Compound	Space group	System	Method	Remark	Result
α-GaN	-	As-on-N substitution complexed with an interstitial Li atom, most stable geometry for each charge state	hybrid DFT (HSE06)	not checked against measurements	shift of the defect formation energy on -1.5% hydrostatic volume change, q = +1, Fermi level pinned at the valence band maximum 412 meV; shift of the defect formation energy on +1.5% hydrostatic volume change, q = +1, Fermi level pinned at the valence band maximum -401 meV; E<sub>form</sub>(ε<sub>biax</sub> = -2%) − E<sub>form</sub>(ε<sub>biax</sub> = 0), (001) plane, q = +1, E<sub>F</sub> = E<sub>V</sub> 895 meV; E<sub>form</sub>(ε<sub>biax</sub> = +2%) − E<sub>form</sub>(ε<sub>biax</sub> = 0), (001) plane, q = +1, E<sub>F</sub> = E<sub>V</sub> -702 meV; E<sub>form</sub>(ε = -1%) − E<sub>form</sub>(ε = 0), uniaxial σ ∥ [100], q = +1, E<sub>F</sub> = E<sub>V</sub>, lowest-energy orientation 181 meV; E<sub>form</sub>(ε = +1%) − E<sub>form</sub>(ε = 0), uniaxial σ ∥ [100], q = +1, E<sub>F</sub> = E<sub>V</sub>, lowest-energy orientation -113 meV
4H-SiC	P63mc	Sc on Si's site next to interstitial C, in its lowest form at each charge	hybrid DFT (HSE06)	not checked against measurements	change in defect formation energy at -1.5% volumetric strain under hydrostatic deformation, charge state 0 427 meV; change in defect formation energy at +1.5% volumetric strain under hydrostatic deformation, charge state 0 -418 meV; change in defect formation energy at -2% biaxial strain in the (001) plane for charge state 0 1459 meV; change in defect formation energy at +2% biaxial strain in the (001) plane for charge state 0 -1404 meV; strain-induced shift in formation energy for the lowest-energy defect orientation, uniaxial stress along [100], -1% strain, q = 0 183 meV; strain-induced shift in formation energy for the lowest-energy defect orientation, uniaxial stress along [100], +1% strain, q = 0 -341 meV
wurtzite AlN	P6<sub>3</sub>mc	Zn-on-Al substitution complexed with a Zn-on-Al substitution, most stable geometry for each charge state	hybrid DFT (HSE06)	not checked against measurements	change in defect formation energy at -1.5% volumetric strain under hydrostatic deformation, charge state 0 164 meV; change in defect formation energy at +1.5% volumetric strain under hydrostatic deformation, charge state 0 -168 meV; change in defect formation energy at -2% biaxial strain in the (001) plane for charge state 0 481 meV; change in defect formation energy at +2% biaxial strain in the (001) plane for charge state 0 -523 meV; strain-induced shift in formation energy for the lowest-energy defect orientation, uniaxial stress along [100], -1% strain, q = 0 88 meV; strain-induced shift in formation energy for the lowest-energy defect orientation, uniaxial stress along [100], +1% strain, q = 0 -101 meV
bixbyite In<sub>2</sub>O<sub>3</sub>	-	Zn-on-In substitution complexed with a Zn-on-In substitution, most stable geometry for each charge state	hybrid DFT (HSE06)	not checked against measurements	change in defect formation energy at -1.5% volumetric strain under hydrostatic deformation, charge state 0 -102 meV; change in defect formation energy at +1.5% volumetric strain under hydrostatic deformation, charge state 0 85 meV; E<sub>f</sub>(ε) − E<sub>f</sub>(0) for charge state q = 0, biaxial strain ε = -2% in the (001) plane, most favorable orientation -348 meV; E<sub>f</sub>(ε) − E<sub>f</sub>(0) for charge state q = 0, biaxial strain ε = +2% in the (001) plane, most favorable orientation -9 meV; strain-induced shift in formation energy for the lowest-energy defect orientation, uniaxial stress along [110], -1% strain, q = 0 -93 meV; strain-induced shift in formation energy for the lowest-energy defect orientation, uniaxial stress along [110], +1% strain, q = 0 -19 meV
baddeleyite-type HfO<sub>2</sub>	-	Lu-on-Hf substitution complexed with an interstitial Cu atom, most stable geometry for each charge state	hybrid DFT (HSE06)	not checked against measurements	shift of the defect formation energy on -1.5% hydrostatic volume change, q = +2, Fermi level pinned at the valence band maximum 221 meV; shift of the defect formation energy on +1.5% hydrostatic volume change, q = +2, Fermi level pinned at the valence band maximum -247 meV; E<sub>form</sub>(ε<sub>biax</sub> = -2%) − E<sub>form</sub>(ε<sub>biax</sub> = 0), (001) plane, q = +2, E<sub>F</sub> = E<sub>V</sub> 414 meV; E<sub>form</sub>(ε<sub>biax</sub> = +2%) − E<sub>form</sub>(ε<sub>biax</sub> = 0), (001) plane, q = +2, E<sub>F</sub> = E<sub>V</sub> -481 meV; change in defect formation energy at -1% strain under uniaxial stress along [100], charge state +2, Fermi level at the VBM 94 meV; change in defect formation energy at +1% strain under uniaxial stress along [100], charge state +2, Fermi level at the VBM -102 meV
zinc-blende GaAs	F-43m	Os on Ga's site, in its lowest form at each charge	hybrid DFT (HSE06)	-	change in defect formation energy at -1.5% volumetric strain under hydrostatic deformation, charge state 0 -19 meV; change in defect formation energy at +1.5% volumetric strain under hydrostatic deformation, charge state 0 19 meV; E<sub>f</sub>(ε) − E<sub>f</sub>(0) for charge state q = 0, biaxial strain ε = -2% in the (001) plane, most favorable orientation -114 meV; E<sub>f</sub>(ε) − E<sub>f</sub>(0) for charge state q = 0, biaxial strain ε = +2% in the (001) plane, most favorable orientation -38 meV; strain-induced shift in formation energy for the lowest-energy defect orientation, uniaxial stress along [110], -1% strain, q = 0 -22 meV; strain-induced shift in formation energy for the lowest-energy defect orientation, uniaxial stress along [110], +1% strain, q = 0 -39 meV
alpha-Al<sub>2</sub>O<sub>3</sub>	R-3c	Hf-on-Al substitution complexed with an Al-site vacancy, most stable geometry for each charge state	hybrid DFT (HSE06)	the supercell may bias an open shell's anisotropy; not checked against measurements	change in defect formation energy at -1.5% volumetric strain under hydrostatic deformation, charge state 0 312 meV; change in defect formation energy at +1.5% volumetric strain under hydrostatic deformation, charge state 0 -317 meV; change in defect formation energy at -2% biaxial strain in the (001) plane for charge state 0 347 meV; change in defect formation energy at +2% biaxial strain in the (001) plane for charge state 0 -526 meV; strain-induced shift in formation energy for the lowest-energy defect orientation, uniaxial stress along [100], -1% strain, q = 0 20 meV; strain-induced shift in formation energy for the lowest-energy defect orientation, uniaxial stress along [100], +1% strain, q = 0 -120 meV
Si-I	-	In substitutional complexed with an interstitial Fe atom, most stable geometry for each charge state	hybrid DFT (HSE06)	-	change in defect formation energy at -1.5% volumetric strain under hydrostatic deformation, charge state 0 154 meV; change in defect formation energy at +1.5% volumetric strain under hydrostatic deformation, charge state 0 -149 meV; E<sub>f</sub>(ε) − E<sub>f</sub>(0) for charge state q = 0, biaxial strain ε = -2% in the (001) plane, most favorable orientation 215 meV; E<sub>f</sub>(ε) − E<sub>f</sub>(0) for charge state q = 0, biaxial strain ε = +2% in the (001) plane, most favorable orientation -270 meV; strain-induced shift in formation energy for the lowest-energy defect orientation, uniaxial stress along [110], -1% strain, q = 0 40 meV; strain-induced shift in formation energy for the lowest-energy defect orientation, uniaxial stress along [110], +1% strain, q = 0 -64 meV
zircon-type HfSiO<sub>4</sub>	-	Al-on-Si substitution complexed with a B-on-Si substitution, most stable geometry for each charge state	hybrid DFT (HSE06)	the supercell may bias an open shell's anisotropy; not checked against measurements	shift of the defect formation energy on -1.5% hydrostatic volume change, q = -1, Fermi level pinned at the valence band maximum -19 meV; shift of the defect formation energy on +1.5% hydrostatic volume change, q = -1, Fermi level pinned at the valence band maximum 9 meV; E<sub>form</sub>(ε<sub>biax</sub> = -2%) − E<sub>form</sub>(ε<sub>biax</sub> = 0), (001) plane, q = -1, E<sub>F</sub> = E<sub>V</sub> -58 meV; E<sub>form</sub>(ε<sub>biax</sub> = +2%) − E<sub>form</sub>(ε<sub>biax</sub> = 0), (001) plane, q = -1, E<sub>F</sub> = E<sub>V</sub> -10 meV; E<sub>form</sub>(ε = -1%) − E<sub>form</sub>(ε = 0), uniaxial σ ∥ [100], q = -1, E<sub>F</sub> = E<sub>V</sub>, lowest-energy orientation -42 meV; E<sub>form</sub>(ε = +1%) − E<sub>form</sub>(ε = 0), uniaxial σ ∥ [100], q = -1, E<sub>F</sub> = E<sub>V</sub>, lowest-energy orientation -30 meV
beta-Ga<sub>2</sub>O<sub>3</sub>	-	C-on-O substitution complexed with a Zn-on-Ga substitution, most stable geometry for each charge state	hybrid DFT (HSE06)	the pair may not be bound; not checked against measurements	shift of the defect formation energy on -1.5% hydrostatic volume change, q = -1, Fermi level pinned at the valence band maximum 155 meV; shift of the defect formation energy on +1.5% hydrostatic volume change, q = -1, Fermi level pinned at the valence band maximum -154 meV; E<sub>form</sub>(ε<sub>biax</sub> = -2%) − E<sub>form</sub>(ε<sub>biax</sub> = 0), (001) plane, q = -1, E<sub>F</sub> = E<sub>V</sub> 626 meV; E<sub>form</sub>(ε<sub>biax</sub> = +2%) − E<sub>form</sub>(ε<sub>biax</sub> = 0), (001) plane, q = -1, E<sub>F</sub> = E<sub>V</sub> -720 meV; change in defect formation energy at -1% strain under uniaxial stress along [100], charge state -1, Fermi level at the VBM 114 meV; change in defect formation energy at +1% strain under uniaxial stress along [100], charge state -1, Fermi level at the VBM -112 meV